DFT results

[DFT-PBEsol] pyrite palladium diselenide, (100) slab, film 12.4 angstroms in thickness: nearest-neighbor distance averaged over all atoms = 2.461 Å, slab thickness d between the centres of the outermost atoms = 10.84 Å, minimum interatomic distance = 2.404 Å
[DFT-PBE] GeSiC2 (R3m), (11-20) surface, 9.5 Å film: nearest-neighbor distance averaged over all atoms = 1.722 Å, slab thickness d between the centres of the outermost atoms = 8.434 Å, minimum interatomic distance = 1.342 Å
[DFT-PBE] Mg-Ti-Ag-Tl compound MgTiAgTl (F-43m), (110) slab, film 4.8 angstroms in thickness: nearest-neighbor distance averaged over all atoms = 2.802 Å, slab thickness d between the centres of the outermost atoms = 3.198 Å, minimum interatomic distance = 2.664 Å
[PBE+D3(BJ)] InSbSeTe2 (R3m), sheet, 2 layers: nearest-neighbor distance averaged over all atoms = 2.895 Å, thickness t measured between outermost atomic centres = 16.68 Å, mean layer spacing = 9.669 Å
[DFT-PBEsol] 6H-ZnS (P63mc), (10-10) surface, 4.4 Å film: nearest-neighbor distance averaged over all atoms = 2.178 Å, slab thickness d between the centres of the outermost atoms = 3.895 Å, minimum interatomic distance = 2.069 Å
[DFT-PBEsol] Ta-Mo compound TaMo4 (R-3m), (0001) slab, film 4.6 angstroms in thickness: nearest-neighbor distance averaged over all atoms = 2.449 Å, slab thickness d between the centres of the outermost atoms = 3.063 Å, minimum interatomic distance = 2.383 Å
[PBE+D3(BJ)] titanium tin selenide TiSn2Se6 (R-3), nanosheet, 2 monolayers: nearest-neighbor distance averaged over all atoms = 2.604 Å, thickness t measured between outermost atomic centres = 9.126 Å, mean layer spacing = 5.988 Å
[DFT-PBE] yttrium scandium aluminum nitride Y2ScAlN4 (R3m), (11-20) slab, film 4.9 angstroms in thickness: nearest-neighbor distance averaged over all atoms = 2.105 Å, slab thickness d between the centres of the outermost atoms = 3.466 Å, minimum interatomic distance = 1.866 Å